When gaseous SbH2Br⁻ (doublet, anion of: bromodihydridoantimony) is calculated with ωB97X-D3(BJ), the harmonic wavenumber (mode 1 of 6 in ascending order) is 105 cm-1, the harmonic wavenumber (mode 2 of 6 in ascending order) is 246 cm-1, the harmonic wavenumber (mode 3 of 6 in ascending order) is 324 cm-1, the harmonic wavenumber (mode 4 of 6 in ascending order) is 852 cm-1, the harmonic wavenumber (mode 5 of 6 in ascending order) is 1969 cm-1 and the harmonic wavenumber (mode 6 of 6 in ascending order) is 1972 cm-1.
When ferroelectric t-BaTiO3(001) (P4mm) between (001)-oriented platinum plates with no voltage across them (17 cation planes thick, ending in TiO2, at -3% biaxial strain, fcc Pt strained to fit the film, abrupt single-domain model) is calculated with PBEsol with a finer k-mesh on r²SCAN+rVV10 geometries (remark: the same calculation in HSE06 missed its lab check; a band edge is near the Fermi level in r2SCAN+rVV10, so carriers may spill into the film), the electron barrier (interface that the polarization points away from) is 0.51 eV, the electron barrier (interface that the polarization points toward) is -0.05 eV, the hole barrier (interface that the polarization points away from) is 1.37 eV and the hole barrier (interface that the polarization points toward) is 1.93 eV.
When an N atom (bonded to 3 Si; accepting an H bond from O) of intact adsorbed trisilylamine on non-crystalline InGaZnO4 carrying 6.9 OH per nm² of surface (coverage 0.86 per nm²) is calculated with HSE06 ΔSCF on r²SCAN+rVV10 geometries (remark: not checked against measurements; one small patch, and a learned potential made the glass; the surface is metastable, as it has a lower form; at best metastable, as a reacted form is lower), the core-level N 1s binding-energy shift (relative to N bonded to 3 Si in gaseous SiH3(NSi2H6)) is -1.60 eV.
When RuAl(110) slab, initially bare, with S surface coverage of 8.0 atoms per square nanometre (1.00 nm² cell) is calculated with r²SCAN+rVV10 (remark: from a provisional projection; r2SCAN+rVV10's magnetism here may be an artefact), the mean S-Ru ICOHP (added S bonded to 1 Al and 2 Ru) is -3.04 eV, the mean S-Ru bond order ICOBI (added S bonded to 1 Al and 2 Ru) is 0.55, the mean S-Al ICOHP (added S bonded to 1 Al and 2 Ru) is -4.66 eV and the mean S-Al bond order ICOBI (added S bonded to 1 Al and 2 Ru) is 0.62.
We ran HSE06-D3(BJ)//r²SCAN+rVV10 on the reaction GeH4 → GeH3* + H* (opening one of the surface's Si-Ge bonds) on hydrogen-passivated Si0.5Ge0.5(100)-(2×1) surface with a single H on every dimer atom (1.22 nm² cell) (remark: not checked against measurements; one random arrangement of the alloy) and found that its reaction energy (from the separated reactants to the adsorbed products) is -0.49 eV.
When titanium aluminum nitride (Ti2AlN) (space group P6_3/mmc) is calculated with r2SCAN (remark: not checked against measurements), the electron-phonon coupling constant λ is 0.280, the transport electron-phonon coupling constant λ_tr (along a) is 0.294, the transport electron-phonon coupling constant λ_tr (along c) is 0.294 and the logarithmic average phonon energy ω_log is 35.8 meV.
We ran HISS on S incorporated on the O sublattice in α-aluminium oxide (net spin 1 μB at charge +3 and 0 μB at charge +2, in a metastable form at charge +2) (remark: it has rearranged away from the named sites; one charge is never the lowest (negative U); one vibration describes it poorly; the carrier changes its orbital on the way; from an extrapolated curve; such barriers missed their lab check, and real ones can be far lower) and found that its classical capture barrier from the configuration-coordinate curves (hole capture at charge +2) is 0.01 eV.
We ran r²SCAN+rVV10 on a surface Si atom (bonded to 3 Si, and to Si of the adsorbate; 0.3 Å below the adsorbate-free surface's top heavy atom) beside reacted SiH4 (split into SiH3 (on Si) and H (on Si)) on bare (100)-oriented silicon surface with asymmetric dimers in a primitive (2×2) pattern (coverage 0.85 per nm²) (remark: other products may be lower) and found that its shortest bond length Si-Si is 2.36 Å, its longest bond length Si-Si is 2.38 Å and its bond length Si-Si (to the adsorbate) is 2.34 Å.